DFT results

## monoclinic HfO2 (P2_1/c), (100) slab, slab thickness = 10.0 Å
DFT (LDA) results
ionization potential: 7.6 eV

## Ag2GeMgS4 (I-4), (100) slab, slab thickness = 14.1 Å
DFT (r2SCAN) results
ionization potential: 6.3 eV

## Cl6Cu2Sn (R-3), ultrathin sheet, N = 2 layers
HSEsol results
ionization potential: 7.0 eV

## ordered Mg0.4Hg0.2Zn0.4Se (I-4m2), (100) slab, slab thickness = 8.3 Å
PBEsol+D3 results
ionization potential: 5.5 eV

## ordered AlP0.5As0.5 (Pca2_1), (100) slab, slab thickness = 3.4 Å
mTASK results
ionization potential: 6.0 eV

## B1 BrK, (001) slab, slab thickness = 16.4 Å
DFT (PBEsol) results
ionization potential: 6.0 eV
experiment: BrK (Fm-3m): ionisation energy = 8.37 eV (photoelectric threshold)

## As2Ga3P, thin (010)-oriented layer, t_film ≈ 10 Å, surface ∥ parent {10-10}_hex, Sb replacing the outermost As
TASK results
ionization potential: 4.0 eV

## CuC3NH4I (P-1), ultrathin sheet, 1L nanosheet
HISS results
ionization potential: 5.4 eV

## Li2O3Sn (Cmc2_1), (100) slab, slab thickness = 15.1 Å
DFT (PBEsol) results
ionization potential: 6.2 eV

## SiTe (C2), ultrathin sheet, N = 2 layers
r²SCAN+rVV10 results
ionization potential: 4.3 eV

## HNSr (Pnma), (010) slab, slab thickness = 5.8 Å
DFT (PBEsol) results
ionization potential: 2.8 eV

## Na2O6TeTi (R-3), (11-20) slab, slab thickness = 10.8 Å
DFT (PBEsol) results
ionization potential: 6.7 eV

## HgZnSSe (P2221), (110) surface, 12.2 Å film
AM05 results
ionization potential: 5.5 eV

## KH2NiPO5 (Pmn21), (100) surface, 11.0 Å film
hybrid DFT (HSE06) results
ionization potential: 6.7 eV

## FSSm (P4/nmm), (100) slab, slab thickness = 3.9 Å
DFT (r2SCAN) results
ionization potential: 6.8 eV

## wolframite-type MoO4Zn, (001) slab, slab thickness = 9.7 Å
TASK results
ionization potential: 8.1 eV

## LaVO4 (I41/a), (001) surface, 14.8 Å film
r²SCAN+D3(BJ)-ATM results
ionization potential: 7.1 eV

## GeSc2Te4 (P-1), (001) slab, slab thickness = 19.2 Å
OFR2 results
ionization potential: 4.9 eV

## HfS9SeSn4 (Cm), ultrathin sheet, 1L nanosheet
r²SCAN+D3(BJ) results
ionization potential: 6.5 eV

## CdO3SnZn (P2_1/m), (010) slab, slab thickness = 8.8 Å
hybrid DFT (HSE06) results
ionization potential: 5.6 eV

## SiSn (Fmmm), (001) surface, 11.0 Å film, hydrogen-capped
hybrid DFT (HSE06) results
ionization potential: 4.4 eV

## AlB2N2P (I-4m2), (100) surface, 5.9 Å film
DFT (r2SCAN) results
remark: doubtful: the cells may differ in a second way, such as a distortion that only some of them made, so their differences needn't come from the stated change
ionization potential: 4.7 eV

## α-quartz GeO2, (10-11) slab, slab thickness = 6.9 Å
r²SCAN+D3(BJ) results
ionization potential: 8.0 eV

## S4SnZr (Pmc2_1), ultrathin sheet, N = 2 layers
HLE17 results
ionization potential: 8.2 eV